Simulation summary

1. amorphous Sc2O3, one He atom, at one cell's lowest site, centred 2.1 Å from the nearest atom of the undisturbed glass, closest contact He to Sc 2.14 Å, at rest: r2SCAN+rVV10 (remark: a learned potential made the glass) Bader effective charge of helium -0.04 e, max. glass-atom displacement 0.06 Å, glass-network distortion energy ΔE_dist 0.03 eV
2. amorphous GeO2 network, one He atom, energetically preferred site in one glass model, centered 3.1 Å from the nearest atom of the unperturbed network, closest approach He–O at 3.09 Å, guest at rest: r2SCAN+rVV10 (remark: a learned potential made the glass) Bader effective charge of helium -0.01 e, max. glass-atom displacement 0.02 Å, glass-network distortion energy ΔE_dist 0.00 eV
3. NiAl [Pm-3m], He trapped at a vacancy of Al, He next to 7 Al and 7 Ni, one Ni atom moved from its own site to a site of Al: r²SCAN q_Bader(He) -0.14 e, V_Bader(He) 5.1 Å3
4. amorphous TiSi2O6 network, one He atom, energetically preferred site in one glass model, centered 3.2 Å from the nearest atom of the unperturbed network, closest approach He–O at 3.20 Å, guest at rest: r2SCAN+rVV10 (remark: a learned potential made the glass) Bader effective charge of helium -0.01 e, max. glass-atom displacement 0.02 Å, glass-network distortion energy ΔE_dist 0.00 eV